Simulation summary

We ran PBEsol with the coupling to phonons on Mg2HfTl (space group P4/mmm) and found that its γ is 5.39 mJ/(mol K²).